At the r²SCAN on HSE06 geometries level, a defect pair of a Mg-for-Si substitution and a Si-on-N antisite in β-Si3N4 (charge -2, spin 1/2, on the N site with 3 Si at a mean 1.74 Å, about Cs symmetry, nucleus: N with 2 Si at 1.64 to 1.65 Å and 1 Mg at 1.89 Å, 3.68 Å from the atom with the most spin) shows a CQ(¹⁴N) of 1.67 MHz and an integrated spin magnetization in the atom's Voronoi volume of 0.017 electrons.